Computed values

Calculations on a (1 2 1) slab of Cu3Mo2O9 [P-1] (top layer a half layer of O, then Cu) with DFT-r2SCAN yield a surface energy per unit area of 0.5 J m-2. Calculations on the (100) surface of MgRh3Al2 [P4/mmm] (ending in half a plane of MgAl2 over 3 Rh) with DFT-r2SCAN yield a surface energy per unit area of 2.5 J m-2.